First-principles data

Compound & Symmetry & Case & Method & Remark & Result \\
\hline
monoclinic ZrO2 & P21/c & interstitial Mo & DFT (r2SCAN) & the spin is unsure; a lower state may be missing & local magnetic moment on the Mo atom in charge state +3, within its PAW sphere 0.70 μB; local magnetic moment on the Mo atom in charge state +1, within its PAW sphere 0.81 μB \\
tausonite (SrTiO$_{3}$) & - & point defect $\mathrm{Mo_{i}}$ & DFT (r2SCAN) & the spin is unsure; a lower state may be missing & local magnetic moment on the Mo atom in charge state +1, within its PAW sphere 2.52 μB \\
MgAl$_{2}$O$_{4}$ spinel & - & point defect $\mathrm{Mo_{Al}}$ & DFT (r2SCAN) & the spin is unsure & local magnetic moment on the Mo atom in charge state +1, within its PAW sphere 1.72 μB; local magnetic moment on the Mo atom in charge state 0, within its PAW sphere 2.54 μB; local magnetic moment on the Mo atom in charge state -1, within its PAW sphere 1.71 μB \\
tetragonal HfO$_{2}$ & - & point defect $\mathrm{Mo_{i}}$ & DFT (r2SCAN) & the spin is unsure; a lower state may be missing; this charge state isn't settled & local magnetic moment on the Mo atom in charge state +5, within its PAW sphere 0.70 μB; local magnetic moment on the Mo atom in charge state +3, within its PAW sphere 0.68 μB; local magnetic moment on the Mo atom in charge state +1, within its PAW sphere 0.76 μB \\